With HSE06-D3(BJ)//r²SCAN+rVV10 with a ωB97M-V cluster correction, we obtain for the reaction Zn-O-H* + SiH(NMe2)3 → Zn-O-SiH(NMe2)2* + HNMe2 (next cycle's ligand exchange; following O-H* + ZnMe2 → O-ZnMe* + CH4 and then O-ZnMe* + H2O → O-Zn(OH)* + CH4; the grafted Zn is bonded to one O and one OH of the surface) on low-cristobalite SiO₂(101) carrying 4.9 single (Q³) SiOH groups per 100 Å² (1.63 nm² supercell) (remark: r2SCAN+rVV10 missed its lab check on barriers; a higher saddle may lie on the way; the barrier may be largely the molecule's release from another site; the reference surface relaxed to a lower form) a transition-state energy (relative to the separated reactants) of -0.73 eV.